Simulation summary

Q: What does harmonic transition-state theory on optB88-vdW//rev-vdW-DF2 give for the reaction Si3H8* → SiH3SiH2SiH2* + H* on Ru/Si-terminated CsCl-type RuSi(110) (remark: the same calculation in rev-vdW-DF2 missed its lab check on barriers; an adsorbate has partly split; the surface itself rearranges; it probably has a faster way to split)?
A: The log10 k$_{fwd}$ (s⁻¹) at 200 °C is 5.8, the log10 k$_{fwd}$ (s⁻¹) at 300 °C is 6.9, the log10 k$_{fwd}$ (s⁻¹) at 400 °C is 7.7 and the log10 k$_b$ (s⁻¹ per site, unit coverages) at 300 °C is 7.5.

Task: estimate the ωB97X-D3(BJ) result for gaseous SiF4(NHMe2)⁺ (doublet, in loosely held pieces, cation of: (dimethylamine)tetrafluorosilicon).
Answer: Hirshfeld charge of the silicon atom 0.71 e, least positive fluorine partial atomic charge (Hirshfeld) -0.17 e, max. Hirshfeld charge on one F atom -0.15 e, Hirshfeld spin population ρ$_{spin}$(Si) 0.00 and Hirshfeld N$_α$ − N$_β$ for each F atom 0.00

Task: estimate the scalar-relativistic ωB97M-V result for a neutral C atom interacting with a neutral Mn atom in vacuum (lowest state found, impact parameter b = 0, vs. E$_{cm}$) (remark: not checked against measurements).
Answer: distance of closest approach at 1000 eV 0.3328 Å and distance of closest approach at 3000 eV 0.2055 Å

Task: estimate the PBE0-D3(BJ)//ωB97X-D3(BJ) result for the gas-phase protolysis Cu(iPr-amd) + HCl → CuCl + HiPr-amd (HiPr-amd: N,N'-diisopropylacetamidine, iPr-amd: N,N'-diisopropylacetamidinate) (remark: the same calculation in ωB97M-V missed its lab check on transition metals' reaction enthalpies).
Answer: Δ$_r$H(298 K) -70.5 kJ/mol

Task: estimate the RPBE//rev-vdW-DF2 result for the reaction CH3NH* → CH3N* + H* on N/Ti-terminated TiN(100) (remark: not checked against measurements).
Answer: reaction energy for separately adsorbed reactants and products 0.81 eV

Q: What does LAK on r2SCAN geometries give for SiGe (F-43m) with Ga on 1.56% of the Ge sites (3.7×10²⁰ cm⁻³) (ordered alloy, periodic array of neutral dopants, at the undoped r2SCAN lattice, no spin-orbit coupling) (remark: not checked against measurements)?
A: The ε$_v$ − ε$_F$ for the undoped host with a jellium background at matched hole concentration is 0.187 eV.

Q: What does B3LYP-D4/C-PCM give for the second transition state in the aqueous cleavage of the Si-N bond of Si(NH2)3-NHSiH3 (a cluster model of silicon nitride) by H2O2 (keeping its O-O bond) (3 further explicit waters, etchant at 1 mol/L, associative path; at this point: H transfer)?
A: The Si–N(leaving group) distance is 1.908 Å and the magnitude of the imaginary wavenumber is 923 cm⁻¹.

Task: estimate the r2SCAN+rVV10 result for the reaction O-AlMe(OiPr)* + NH2 → O-Al(OiPr)(CH2)* + NH3 (hydrogen abstraction by a radical; following O-H* + AlMe2(OiPr) → O-AlMe(OiPr)* + CH4; the grafted Al is bonded to one O and one OH of the surface) on hydroxylated α-cristobalite SiO$_2$(101) (single silanols, 4.9 OH/nm²) (in-plane supercell area of 1.63 nm²).
Answer: zero-point energy correction to the activation barrier from the adsorbed state -0.04 eV, zero-point energy correction to the transition-state energy relative to the separated reactants -0.03 eV and zero-point vibrational energy (ZPVE) correction to the energy of reaction, from separated reactants to separated products 0.06 eV

Q: What does ωB97M(2)//PBE0-D3(BJ) give for the gas-phase reaction CH2CCCCH2 → CH2CCCCH + H?
A: The Δ$_r$H(298 K) is 333.1 kJ/mol.

Q: What does r2SCAN ΔSCF on r2SCAN+rVV10 geometries give for a surface Si atom (bonded to 3 Si, and to B of the adsorbate; 0.2 Å below the adsorbate-free surface's top heavy atom) beside intact adsorbed BCl3 on bare Si(100), with buckled dimers (p(2×2)) (coverage 0.85 per nm²) (remark: its lab check passed, but had no case like this; at best metastable, as a reacted form is lower)?
A: The Si 2p3/2 binding energy (referenced to the vacuum level of the adsorbate-free surface, calibrated to one measured line) is 103.98 eV, the Si 2p3/2 chemical shift referenced to the substrate's own Si 2p3/2 line is -0.26 eV, the initial-state component of the Si 2p3/2 binding energy shift with respect to the substrate line is -0.38 eV and the Si 2p3/2 final-state shift vs. the substrate line is 0.12 eV.

Q: What does r2SCAN+rVV10 give for the etch step *PtF2 + *F → PtF3(g) (the Pt is an adatom, and takes F from the terrace) on Pt(111) with 0.9×10¹⁴ F/cm² on its terrace (surface area of 1.07 nm² per cell) (remark: its electronic state is in doubt)?
A: The ΔE$_{ZPE}$ for the activation barrier is -0.02 eV.

Q: What does LAK on r2SCAN geometries give for a Ga atom (bonded to 4 O; 3.68 Å from the defect) at an O vacancy holding two H (charge 0; as two H on metals; the missing O was bonded to 3 In and 1 Ga; nearest metals Ga at 1.7 Å, In at 2.1 Å, In at 2.3 Å, In at 2.6 Å and Zn at 3.4 Å) in amorphous form of InGaZnO$_4$ (remark: such values missed their lab check; a learned potential made the glass)?
A: The ⁷¹Ga quadrupolar coupling constant C_Q is 23.3 MHz.

Q: What does harmonic transition-state theory on RPBE//rev-vdW-DF2 give for the reaction Ru(C6H6)(tmm)* → Ru(C6H6)* + tmm* on Ru(0001) (tmm: trimethylenemethane) (remark: the path may rise further; only an estimate, as no saddle converged; the reactant is unbound in this method, so this means little)?
A: The log10 k$_{fwd}$ (s⁻¹) at 200 °C is -12.6, the log10 k$_{fwd}$ (s⁻¹) at 300 °C is -8.3 and the log10 k$_{fwd}$ (s⁻¹) at 400 °C is -5.3.

Task: estimate the r2SCAN + spin-orbit coupling result for SrCu2Sn2 in C2/m (r2SCAN structure, axes b < c < a).
Answer: constant-mean-free-path ρλ (harmonic mean over the three principal axes) 16.0 ×10⁻¹⁶ Ω m²

Task: estimate the r2SCAN + Boltzmann transport result for W(110) (bcc) + 7.9 at./nm² H (random deposition + anneal) (arithmetic mean, n = 2 samples, simulation cell 114 Å² in area) (remark: this method missed its lab check).
Answer: surface diffuseness 1 − p (0 = fully specular) 0.229, excess resistivity × film thickness per surface, thick-film limit, mean over current directions 3.33 μΩ cm nm, resistivity size-effect coefficient per surface, Δρ × t, thick-film limit, transport along [001] 3.32 μΩ cm nm and resistivity size-effect coefficient per surface, Δρ × t, thick-film limit, transport along [1$\bar{1}$0] 3.33 μΩ cm nm

Q: What does transition-state theory on optB88-vdW//r2SCAN+rVV10 give for the reaction O-H* + Hf(NMe2)4 → O-Hf(NMe2)3* + HNMe2 (Hf(NMe2)4 = tetrakis(dimethylamido)hafnium) at a full inhibitor layer of ethanol (bound by EtOH + OH* → C2H5O* + H2O; 5.4 per nm²), less one molecule per cell, on amorphous Al$_2$O$_3$ with 7.2 OH per 100 Å² of surface (1.11 nm² surface unit cell, gas-phase pressure of 10 Pa) (remark: not checked against measurements; from a constrained structure, not a true saddle; one patch of a glass that a learned potential made; the slab has a lower form; with estimated vibrations)?
A: The log10 of net reaction events per site per second at 150 °C, disregarding competing reactions is -9.2, the log10 of net reaction events per site per second at 250 °C, disregarding competing reactions is -8.5 and the log10 of net reaction events per site per second at 350 °C, disregarding competing reactions is -8.0.

Task: estimate the scalar-relativistic r2SCAN result for a neutral Cl atom interacting with a neutral Br atom in vacuum (most stable electronic state found, plus sign indicates excess positive charge on the Br side).
Answer: dipole moment μ at an interatomic distance of 1.1 Å -0.51 D, dipole moment μ at an interatomic distance of 1.2 Å -0.50 D, dipole moment μ at an interatomic distance of 1.3 Å -0.43 D, dipole moment μ at an interatomic distance of 1.4 Å -0.33 D, dipole moment μ at an interatomic distance of 1.5 Å -0.21 D and dipole moment μ at an interatomic distance of 1.6 Å -0.09 D

Task: estimate the ωB97X-D3(BJ) result for the gas-phase TS for protolytic formation of WCl$_4$I from WCl$_5$ and HI with release of HCl (reaction path with spin multiplicity 2).
Answer: magnitude of the imaginary wavenumber 613 cm⁻¹, Hirshfeld partial charge summed over the first reactant's atoms -0.08 e and α minus β electron population on the first reactant's atoms 0.98

Q: What does HSE06 on r2SCAN+rVV10 geometries give for wurtzite ZnO, 180° domain wall, (11$\bar{2}$0) wall plane ((11-20) armchair IDB, ε$_{xx}$ = ε$_{yy}$ = -4% with z ∥ c) (remark: not checked against measurements)?
A: The γ$_{DW}$ is 207 mJ/m² and the barrier to domain-wall propagation by one step, whole wall moving together is 209.4 mJ/m².

Q: What does r2SCAN-D4/SMD//B3LYP-D4 give for the reaction SiF$_2$(OSiH$_3$)$_2$ + NH$_3$ → SiF$_2$(NH$_2$)(OSiH$_3$) + SiH$_3$(OH) in aqueous solution (1 M in pure H2O, no dissociation, no explicit solvent waters) (remark: checked against only a few measurements)?
A: The free-energy change ΔG from reactants to products at 25 °C is 42.3 kJ/mol.

Q: What does r2SCAN+rVV10 give for AlN(0001), with NH2 on three in four of the top Al atoms and NH3 on the rest, after replacing 9.0 NH2 per nm² by F (1.00 nm² cell) (remark: the polar slab has an unscreened field)?
A: The number of severed backbonds in the slab cell is 0.0.

Task: estimate the DFT (r2SCAN) result for wurtzite ZnO with Mg on 33.3% of the cation sites ((0001) film at 0% biaxial strain, one quasi-random Zn32Mg16O48 cell, uniform polarization reversal through the layered hexagonal structure) (remark: the same calculation in r2SCAN+rVV10 missed its lab check; real films switch at far lower fields).
Answer: forward-switching intrinsic E$_c$, from the steepest gradient of the energy–polarization path 23.8 MV/cm and intrinsic coercive field for backward switching, from the steepest slope of the energy path 23.9 MV/cm

Task: estimate the PBEsol ΔSCF on r2SCAN+rVV10 geometries result for an N atom (in C6H18N3Si; bonded to 2 C and Si, and to Rh of the surface; one of 2 alike) of reacted SiH(NMe2)3 (split into C6H18N3Si (on Rh) and H (on Rh)) on uncovered (111) face of rhodium (surface coverage 1.01 nm⁻²) (remark: not checked against measurements; other products may be lower).
Answer: N 1s core-level shift relative to N bonded to 2 C and Si in gas-phase SiH(NMe2)3, with the work function of the adsorbate-free surface added 0.47 eV

Q: What does HISS give for O vacancy with 2 added F atoms near the amorphous SiO$_2$/amorphous InGaZnO$_4$ interface (distance from interface 1 into the amorphous SiO$_2$: 0.3 Å) (remark: one site in one model; the same calculation in HSE06 missed its lab check)?
A: The defect level (+2/+1) above E$_V$ of a-InGaZnO$_4$ is 0.40 eV and the defect level (+1/0) above E$_V$ of a-InGaZnO$_4$ is 1.20 eV.